Calculated properties

| Crystal | Symmetry | System | Theory | Remark | Result | measured |
|---|---|---|---|---|---|---|
| Cu6TaVTe8 | P-4m2 | - | r2SCAN | - | average volume per atom 26.1 Å³/atom | - |
| Cu4Ni2SiGeO10 | Cm | +2.25% uniaxial strain along [001] | r2SCAN | - | theoretical band-gap energy 0.50 eV | - |
| C4H4BI3N2 | P-1 | - | rVV10 | doubtful | direction-averaged hole mass m_h (harmonic mean) 1.402 mₑ | - |
| NbWMn2 | Fm-3m | - | revTPSS | - | D(E) averaged from about 0.2 eV below to about 0.2 eV above E_F 0.772 states/eV per atom; mean magnitude of the group velocity on the Fermi surface 3.207 10⁵ m/s | - |
| SrCuTeF | P4/nmm | - | HSEsol | - | theoretical band-gap energy 2.42 eV | - |
| AuCu4Mg3Zn | Fmm2 | - | r2SCAN | doubtful: the k-mesh, or the interpolation on it, may be too coarse | D(E) averaged from about 0.2 eV below to about 0.2 eV above E_F 0.281 states/eV per atom | - |
| Ag7Cu2Sn3 | P3m1 | - | PET-OMat-S (machine-learned potential) | - | elastic constant C44 7.64 GPa; polycrystalline Poisson's ratio ν (Hill average) 0.456 | - |
| LaMnSbO6 | P312 | - | r2SCAN | - | average volume per atom 13.2 Å³/atom | - |
| Nb5Te4 | I4/m | +3% uniaxial strain parallel to [001] | MS-B86bl | doubtful: the average over energy may be far from the value at the Fermi level itself, and can even change the other way | D(E) averaged from about 0.2 eV below to about 0.2 eV above E_F 0.619 states/eV per atom | - |
| C6H8N10O10 | P-1 | +1% biaxial strain in the (001) plane | PET-OMAD-S+D3(BJ) (machine-learned potential) | - | total energy per atom referenced to zero strain 0.253 meV/atom; average in-plane normal stress (+ tensile, − compressive) 0.352 GPa | - |
| TlCu2BiCl6 | R-3 | - | SevenNet-0 (machine-learned potential) | - | average volume per atom 30.3 Å³/atom | - |
| β1-Cu3Al | - | ε_biax = -0.75% in the (110) plane | r2SCAN | - | mass density 7.546 g/cm3; mean nearest-neighbour distance 2.486 Å; smallest first-neighbour distance of aluminum 2.486 Å; longest Al–X distance (X = first-shell neighbor) 2.506 Å; out-of-plane strain normal to (110) 0.480 % | - |
| PbBi2Te2Se2 | P2/m | - | r2SCAN+rVV10 | - | cell parameter a 7.445 Å; length of lattice vector b 4.326 Å; unit-cell edge length c 14.24 Å; mass density 7.668 g/cm3; mean nearest-neighbour distance 3.003 Å; angle β between the conventional lattice vectors a and c 101.4 deg | - |
| CrMn2Pd | Fm-3m | - | r2SCAN | - | enthalpy of formation 0.07 eV/atom | - |
| Ga4AlBP4Sb2 | Cm | - | r2SCAN | - | enthalpy of formation -0.31 eV/atom | - |
| MgYNi4 | F-43m | +1% uniaxial strain along [110] | PET-OMat-S (machine-learned potential) | - | average volume per atom 14.3 Å³/atom | - |
| Zr4Pt2NiPd | P1 | - | BEEF-vdW | - | D(E) averaged from about 0.4 eV below to about 0.4 eV above E_F 0.851 states/eV per atom | - |
| Pb7S5Se2 | R-3m | at 4 GPa | r2SCAN | - | average volume per atom 25.8 Å³/atom | - |
| CuHg2AlTe4 | Pmn21 | -1% uniaxial strain parallel to [100] | evGW@r2SCAN | - | theoretical band-gap energy 0.62 eV | - |
| W3TaS2Se4Te2 | P3m1 | ordering with P3m1 symmetry, 0% of pairs unlike | HSE06+D3(BJ) | - | D(E) averaged from about 0.4 eV below to about 0.4 eV above E_F 0.235 states/eV per atom | - |
| wurtzite magnesium selenide | P63mc | -1.5% uniaxial strain parallel to [1-100] | PBEsol | - | frequency of the lowest Γ-point optical mode (negative values denote imaginary frequencies) 52.30 cm^-1; relative permittivity ε_r (electronic contribution, averaged over directions) 4.727; mean long-wavelength refractive index 2.174 | unstrained MgSe (rock salt, Fm-3m): refractive index = 2.44 (at 589 nm); unstrained MgSe (rock-salt, Fm-3m): electronic permittivity = 5.95 |
| CaFe2C2 | I4/mmm | at 4 GPa | r2SCAN-L | - | D(E) averaged from about 0.2 eV below to about 0.2 eV above E_F 0.561 states/eV per atom | - |
| ZrSeTe | C2/m | - | r2SCAN+D3(BJ) | - | shortest interatomic distance involving Zr 2.677 Å | - |
| Sc5HfAu4 | P4/mmm | - | HSE06 | - | theoretical band-gap energy 0.00 eV | - |
| CdSr2O3 | C2/c | - | MACE-MPA-0 (machine-learned potential) | - | average volume per atom 16.1 Å³/atom | - |
| Mo3ReS6Te2 | Imm2 | ε_biax = +1.5% in the (010) plane | r2SCAN+D3(BJ) | - | D(E) averaged from about 0.4 eV below to about 0.4 eV above E_F 0.326 states/eV per atom; total energy per atom referenced to zero strain 5.280 meV/atom; average in-plane normal stress (+ tensile, − compressive) 2.867 GPa | - |
| Pb4Sn2S3Te3 | P3m1 | - | HSEsol | - | theoretical direct band gap 0.569 eV | - |
| MnTiCl6 | R-3 | - | SCAN | doubtful: it includes the strain energy of another functional's geometry | enthalpy of formation -1.70 eV/atom | - |
| MnTa2Se4 | C2/m | - | PBEsol | - | mean Mn-site bond distance (CN = 6) 2.616 Å | - |
| UReB3 | P63/mmc | ε_biax = +3.6% in the (0001) plane | LDA+SOC | - | D(E) averaged from about 0.2 eV below to about 0.2 eV above E_F 0.940 states/eV per atom; total energy per atom referenced to zero strain 56.93 meV/atom; average in-plane normal stress (+ tensile, − compressive) 21.46 GPa | - |
| silica | Ama2 | at p = 12 GPa | r2SCAN0 | - | theoretical band-gap energy 9.48 eV | SiO2 (quartz, P3121) at ambient pressure: band gap = 9.3 eV (single crystal, 298 K, indirect) |
| FeRu7 | Fm-3m | - | BEEF-vdW | - | theoretical band-gap energy 0.00 eV | - |